| compound | space group | theory | result |
|---|---|---|---|
| Cu$_{2}$GaLaNi | No. 44 | r²SCAN | elastic constant (C44) 39.9 GPa; elastic constant (C55) 38.7 GPa; elastic constant (C66) 2.6 GPa |
| Cu$_{2}$PSe$_{3}$ | No. 44 | r²SCAN | elastic constant (C11) 138 GPa; elastic constant (C12) 32.2 GPa; elastic constant (C13) 58.9 GPa; elastic constant (C22) 119 GPa; elastic constant (C23) 46.3 GPa; elastic constant (C33) 69.8 GPa |
| Cr$_{2}$GaV$_{3}$ | No. 123 | r²SCAN | elastic constant (C11) 217 GPa; elastic constant (C12) 54.7 GPa; elastic constant (C13) 81.7 GPa; elastic constant (C33) 243 GPa; elastic constant (C44) 64.7 GPa; elastic constant (C66) 87.2 GPa |
| Ge$_{2}$O$_{7}$Sr$_{2}$Zn | No. 113 | r²SCAN | elastic constant (C11) 140 GPa; elastic constant (C12) 71.1 GPa; elastic constant (C13) 53.9 GPa; elastic constant (C33) 142 GPa; elastic constant (C44) 32.8 GPa; elastic constant (C66) 48.4 GPa |
| AuCuPd$_{2}$ | No. 123 | r²SCAN | elastic constant (C11) 220 GPa; elastic constant (C12) 130 GPa; elastic constant (C13) 164 GPa; elastic constant (C33) 187 GPa; elastic constant (C44) 79.7 GPa; elastic constant (C66) 48.1 GPa |
| GeSe$_{8}$Ti$_{4}$ | No. 166 | r²SCAN | elastic constant (C11) 111 GPa; elastic constant (C12) 20.1 GPa; elastic constant (C13) 19.3 GPa; elastic constant (C33) 57.2 GPa; elastic constant (C44) 26.7 GPa; elastic constant (C14) -8.0 GPa |
| AlCu$_{8}$Ga$_{2}$ | No. 12 | r²SCAN | elastic constant (C46) -3.7 GPa |
| hcp palladium | No. 194 | r²SCAN | elastic constant (C11) 286 GPa; elastic constant (C12) 145 GPa; elastic constant (C13) 127 GPa; elastic constant (C33) 271 GPa; elastic constant (C44) 30.3 GPa |
| CuVZn | No. 67 | r²SCAN | elastic constant (C11) 164 GPa; elastic constant (C12) 149 GPa; elastic constant (C13) 122 GPa; elastic constant (C22) 223 GPa; elastic constant (C23) 67.6 GPa; elastic constant (C33) 235 GPa |
| CaGeO$_{5}$Zr | No. 2 | r²SCAN | elastic constant (C44) 68.0 GPa; elastic constant (C55) 63.9 GPa; elastic constant (C66) 62.7 GPa; elastic constant (C14) -2.6 GPa; elastic constant (C15) 29.6 GPa; elastic constant (C16) -34.6 GPa |
| Ba$_{2}$Si$_{3}$O$_{8}$ (dibarium trisilicate) | No. 14 | r²SCAN | elastic constant (C11) 97.0 GPa; elastic constant (C12) 38.8 GPa; elastic constant (C13) 54.9 GPa; elastic constant (C22) 109 GPa; elastic constant (C23) 32.2 GPa; elastic constant (C33) 117 GPa |
| C38H30S2 | P-1 | r2SCAN+rVV10 | elastic constant (C11) 15.5 GPa; elastic constant (C12) 5.6 GPa; elastic constant (C13) 9.7 GPa; elastic constant (C22) 26.0 GPa; elastic constant (C23) 8.1 GPa; elastic constant (C33) 28.1 GPa |
| In$_{5}$La$_{6}$Zn | No. 65 | r²SCAN | elastic constant (C11) 95.4 GPa; elastic constant (C12) 14.1 GPa; elastic constant (C13) 44.2 GPa; elastic constant (C22) 94.9 GPa; elastic constant (C23) 40.2 GPa; elastic constant (C33) 64.7 GPa |
| Fe$_{11}$Ge$_{5}$ | No. 123 | r²SCAN | elastic constant (C11) 287 GPa; elastic constant (C12) 50.6 GPa; elastic constant (C13) 125 GPa; elastic constant (C33) 193 GPa; elastic constant (C44) 61.9 GPa; elastic constant (C66) 6.9 GPa |
| Co$_{2}$Sc$_{3}$Si$_{4}$ | No. 12 | r²SCAN | elastic constant (C44) 88.1 GPa; elastic constant (C55) 61.1 GPa; elastic constant (C66) 112 GPa; elastic constant (C15) 2.6 GPa; elastic constant (C25) 6.5 GPa; elastic constant (C35) -32.5 GPa |
| C$_{9}$H$_{15}$NO$_{7}$S | No. 1 | r2SCAN+rVV10 | elastic constant (C11) 29.5 GPa; elastic constant (C12) 5.0 GPa; elastic constant (C13) 2.8 GPa; elastic constant (C22) 27.9 GPa; elastic constant (C23) 16.6 GPa; elastic constant (C33) 30.5 GPa |
| ThCoGa | P-62m | r²SCAN | elastic constant (C11) 163 GPa; elastic constant (C12) 76.8 GPa; elastic constant (C13) 101 GPa; elastic constant (C33) 195 GPa; elastic constant (C44) 54.1 GPa |
| IrCu7 | Fm-3m | r²SCAN | elastic constant (C11) 227 GPa; elastic constant (C12) 166 GPa; elastic constant (C44) 98.6 GPa |
| Ag$_{2}$AlAsS$_{4}$ | No. 1 | r²SCAN | elastic constant (C24) 7.4 GPa; elastic constant (C25) 1.1 GPa; elastic constant (C26) -3.1 GPa; elastic constant (C34) 11.2 GPa; elastic constant (C35) 1.0 GPa; elastic constant (C36) 0.9 GPa |
| AlAu$_{3}$Sr$_{4}$ | No. 25 | r²SCAN | elastic constant (C11) 45.5 GPa; elastic constant (C12) 31.9 GPa; elastic constant (C13) 28.2 GPa; elastic constant (C22) 56.1 GPa; elastic constant (C23) 32.8 GPa; elastic constant (C33) 46.8 GPa |
| CrLa$_{6}$S$_{14}$Sn$_{2}$ | No. 1 | r²SCAN | elastic constant (C45) 1.3 GPa; elastic constant (C46) 2.9 GPa; elastic constant (C56) 0.0 GPa |
| GaHf$_{6}$Sb$_{2}$ | No. 189 | r²SCAN | elastic constant (C11) 227 GPa; elastic constant (C12) 91.4 GPa; elastic constant (C13) 89.3 GPa; elastic constant (C33) 171 GPa; elastic constant (C44) 75.9 GPa |
| MoNb$_{3}$Ta$_{6}$ | No. 11 | r²SCAN | elastic constant (C11) 271 GPa; elastic constant (C12) 163 GPa; elastic constant (C13) 158 GPa; elastic constant (C22) 271 GPa; elastic constant (C23) 160 GPa; elastic constant (C33) 281 GPa |
| Cd$_{2}$CuInSe$_{4}$ | No. 8 | r2SCAN+rVV10 | elastic constant (C11) 86.6 GPa; elastic constant (C12) 40.6 GPa; elastic constant (C13) 46.3 GPa; elastic constant (C22) 81.2 GPa; elastic constant (C23) 44.7 GPa; elastic constant (C33) 75.0 GPa |
| Y2GeP | Cmcm | r²SCAN | elastic constant (C44) 38.4 GPa; elastic constant (C55) 92.8 GPa; elastic constant (C66) 52.3 GPa |
| Bi2OF4 | C2/c | r²SCAN | elastic constant (C11) 83.6 GPa; elastic constant (C12) 28.6 GPa; elastic constant (C13) 25.3 GPa; elastic constant (C22) 95.0 GPa; elastic constant (C23) 51.4 GPa; elastic constant (C33) 99.7 GPa |
| Zn7(SO4)2(OH)10 | P-1 | r²SCAN | elastic constant (C45) 3.8 GPa; elastic constant (C46) 0.5 GPa; elastic constant (C56) -5.5 GPa |
| Ti3Ta2Co2 | C2/m | r²SCAN | elastic constant (C44) 15.2 GPa; elastic constant (C55) 56.9 GPa; elastic constant (C66) 64.1 GPa; elastic constant (C15) 7.9 GPa; elastic constant (C25) -6.4 GPa; elastic constant (C35) -10.3 GPa |
| Nb$_{14}$PdW | No. 65 | r²SCAN | elastic constant (C44) 72.1 GPa; elastic constant (C55) 44.2 GPa; elastic constant (C66) 30.0 GPa |
| Co$_{3}$V$_{2}$O$_{8}$ (cobalt orthovanadate) | No. 36 | r2SCAN+U | elastic constant (C44) 56.5 GPa; elastic constant (C55) 66.5 GPa; elastic constant (C66) 57.1 GPa |
| BiCaPSr$_{2}$ | No. 123 | r2SCAN+rVV10 | elastic constant (C11) 94.5 GPa; elastic constant (C12) 4.6 GPa; elastic constant (C13) 7.3 GPa; elastic constant (C33) 98.4 GPa; elastic constant (C44) 19.5 GPa; elastic constant (C66) 16.5 GPa |
| B$_{2}$Na$_{2}$O$_{10}$TeY$_{2}$ | No. 14 | r²SCAN | elastic constant (C11) 164 GPa; elastic constant (C12) 83.6 GPa; elastic constant (C13) 64.1 GPa; elastic constant (C22) 191 GPa; elastic constant (C23) 66.2 GPa; elastic constant (C33) 198 GPa |